Computed values

formula, symmetry, case, functional, remark, substitution energy [eV]
CaGeO3 perovskite, "Pnma, No. 62", "strontium substitutional on calcium, 1 in 8", HSE, -, 0.46
SnSi7, Pmm2, "P substituting for Si (site 4 of 7), 1 in 28", r²SCAN, doubtful, 0.40
La2AgF8, C2/m, "Ba substituting for La, 1 in 6", HSE, -, 4.57
Cu3Au-type InPt3, -, "zinc substitutional on platinum, 1 in 24", r²SCAN, -, -0.66
AuBa2Sb, "P4/mmm, No. 123", "lanthanum substitutional on barium, 1 in 16", PET-OMAD-S (machine-learned potential), -, -0.44
Hf2Ir9Zr, "P4/mmm, No. 123", "tantalum substitutional on hafnium, 1 in 4", GGA-PBEsol, -, 0.19
HfN4NbZr2, "P2/m, No. 10", "oxygen substitutional on nitrogen (next to 2 Hf, 1 Nb and 3 Zr), 1 in 16", r²SCAN, -, -1.35
Ge7Si3Sn2, "Cm, No. 8", "bismuth substitutional on tin (next to 3 Ge and 1 Si), 1 in 6", MACE-MPA-0 (machine-learned potential), -, 0.61
NbPd2Pt5, "I4/mmm, No. 139", "molybdenum substitutional on niobium, 1 in 5", HSE, -, 2.34
zeta′-Au5Sn, -, "yttrium substitutional on gold (next to 10 Au and 2 Sn), 1 in 20", HSE, doubtful: it includes the strain energy of another functional's geometry, -2.13
rhombohedral perovskite CuLaO3, -, "silver substitutional on copper, 1 in 8", GGA-PBEsol, -, 1.93
LaRhSi, "P2_13, No. 198", "gallium substitutional on silicon, 1 in 8", vdW-DF2, doubtful: it includes the strain energy of another functional's geometry, 0.55
O3Sr2Zn, "Immm, No. 71", "sulfur substitutional on oxygen (next to 1 Zn), 1 in 15", MACE-MPA-0 (machine-learned potential), -, 2.35
FePt3, "P4/mmm, No. 123", "gold substitutional on iron, 1 in 8", GGA-PBEsol, -, 1.03
AsGe2Pd6, "P31m, No. 157", "lead substitutional on germanium, 1 in 12", PET-MAD-S 1.6 (machine-learned potential), -, 0.86
AlCuSSe, "I2_12_12_1, No. 24", "germanium substitutional on aluminum, 1 in 8", r²SCAN, -, 2.93
Ag3CrSe4, "P-43m, No. 215", "zinc substitutional on silver, 1 in 12", r²SCAN, -, -1.60
La5OSn3, "Fmmm, No. 69", "fluorine substitutional on oxygen, 1 in 4", GGA-PBEsol, -, 0.51
alpha-GeTe, -, "rhodium substitutional on germanium, 1 in 16", HSE, doubtful: it includes the strain energy of another functional's geometry, 0.14
Cr7Mo, "R-3m, No. 166", "vanadium substitutional on chromium (site 3 of 3), 1 in 28", r2SCAN+rVV10, doubtful: it includes the strain energy of another functional's geometry, -0.68
alpha-PbO2-type O2Sn, -, "arsenic substitutional on oxygen, 1 in 16", HSE, doubtful: it includes the strain energy of another functional's geometry, 7.09
double perovskite AlO6Sr2Ta, -, "arsenic substitutional on oxygen, 1 in 24", SOGGA11, -, 7.86
As2CaGa2O7, "R32, No. 155", "sulfur substitutional on oxygen (2-fold site), 1 in 21", HSE, -, 2.46
CoIrLa6, "R-3, No. 148", "ruthenium substitutional on cobalt, 1 in 4", r²SCAN, -, -0.97
ordered Cd0.5Zn0.5S0.75Se0.25, "Amm2, No. 38", "iodine substitutional on sulfur (site 2 of 2), 1 in 12", LDA, doubtful: it includes the strain energy of another functional's geometry, 1.51
TaMo3, P-1, "W substituting for Mo (site 3 of 4), 1 in 24", r²SCAN, -, 0.11
B2Ca3Pd9Sn, "P-3m1, No. 164", "cadmium substitutional on calcium (12-fold site), 1 in 6", r²SCAN, -, 1.12
Li2TeI6, -, "Se substituting for Te in a sheet, 1 in 7", MACE-MPA-0+D3(BJ) (machine-learned potential), -, 0.89
MgLa2Zn3In4, C222, "Ag substituting for In (site 2 of 3), 1 in 12", r2SCAN+rVV10+SOC, -, 0.47
CdPPd5, "P4/mmm, No. 123", "arsenic substitutional on phosphorus, 1 in 4", TM, doubtful: it includes the strain energy of another functional's geometry, 0.53
MgTi3Co4, R-3m, "Pd substituting for Co (next to 6 Co, 1 Mg and 7 Ti), 1 in 16", N12, doubtful: it includes the strain energy of another functional's geometry, 0.14
HfZr2SnS8, P3m1, "Cl substituting for S (site 1 of 8), 1 in 24", HSE06+D3(BJ), doubtful: it includes the strain energy of another functional's geometry, 0.33